At the GGA-PBE level, Sr2TiSnO6 (P4/m) shows a density of 5.586 g cm⁻³, an average nearest-neighbor distance ⟨d_NN⟩ of 2.126 Å, an a-axis lattice constant of 5.652 Å, a cell parameter along the c axis of 4.074 Å and a mean Ti-site bond distance (CN = 6) of 1.991 Å.
According to DFT-LDA, RuPdTiSi6 (P3m1) has a density of 5.142 g cm⁻³, an average nearest-neighbor distance ⟨d_NN⟩ of 2.436 Å, an a-axis lattice constant of 3.718 Å, a cell parameter along the c axis of 11.44 Å and a mean Ti-site bond distance (CN = 8) of 2.615 Å.
According to GGA-PBEsol, ZrSnSi2O8 (Pm) has a density of 5.392 g cm⁻³, an average nearest-neighbor distance ⟨d_NN⟩ of 1.864 Å, an a-axis lattice constant of 4.455 Å, a b lattice parameter of 2.974 Å, a cell parameter along the c axis of 9.159 Å and an angle between the a and c axes of the conventional cell of 90.01 degrees.
At the GGA-PBEsol level, Lu2InGaSe6 (P-6m2) shows a density of 6.356 g cm⁻³, an average nearest-neighbor distance ⟨d_NN⟩ of 2.644 Å, an a-axis lattice constant of 4.339 Å, a cell parameter along the c axis of 16.16 Å and a mean Lu-site bond distance (CN = 6) of 2.847 Å.